DFT results

silicon-I, Mg substitutional, charge -1, spin 1/2, about C3v symmetry, nucleus: Si with 4 Si at 2.34 to 2.36 Å, 6.17 Å from the atom with the most spin, mean of 3 alike | r2SCAN on HSE06 geometries | net spin on the atom (in its Voronoi cell) 0.018 electrons